DFT results

With harmonic transition-state theory on r²SCAN+rVV10//rev-vdW-DF2, we obtain for the reaction CO* → C* + O* on Si-terminated MnP-type RhSi(011) (axes b < a < c) (remark: the same calculation in rev-vdW-DF2 missed its lab check on barriers; a much lower path may exist) a log₁₀ of the forward rate constant kf (s⁻¹) at 200 °C of -14.7, a log₁₀ of the forward rate constant kf (s⁻¹) at 300 °C of -10.0, a log₁₀ of the forward rate constant kf (s⁻¹) at 400 °C of -6.7, a log10 of the backward rate constant in site⁻¹ s⁻¹ at 300 °C and unit coverages of 3.6 and a base-10 logarithm of the reactive sticking coefficient at 300 °C of -15.0.
Calculations on the aqueous conversion of [FeF2(OH)(H2O)3] (distorted octahedral, sextet) to [FeF2(OH)(H2O)] (tetrahedral, sextet) (balanced by liquid water) with LC-ωPBE-D3(BJ)/SMD//B3LYP-D4 with no outer waters (remark: not checked against measurements) yield a change in standard Gibbs free energy at 25 °C of -2.9 kJ mol⁻¹.
With HSE06 hybrid DFT, we obtain for a regular Si-Si bond with added 2 H near the interface of SiO2 on Si(001) (0.2 Å into the amorphous SiO2 from interface 2) (remark: one site in one model; a metastable level; the passivant doesn't stay bonded at the defect; the defect moves or rebonds away from this site; this method missed its lab check) an ε(+2/+1) − E_VBM, Si of 0.02 eV.
Calculations on a Zn atom (neighbours O at 1.93, 1.96, 2.00 and 2.09 Å; nearest metal In at 2.90 Å; 2.22 Å from the defect) at an O vacancy (charge +2; the missing O was bonded to 2 In and 2 Zn; nearest metals Zn at 2.2 Å, Zn at 2.7 Å, In at 2.9 Å, Ga at 3.1 Å and Ga at 3.1 Å) in amorphous indium gallium zinc oxide with an atomic ratio of In:Ga:Zn = 3:1:1 with LAK on r²SCAN geometries (remark: such values missed their lab check; a learned potential made the glass) yield a ⁶⁷Zn quadrupole coupling C_Q (eQV_zz/h) of 52.6 MHz and an electric-field-gradient (EFG) asymmetry η of 0.26.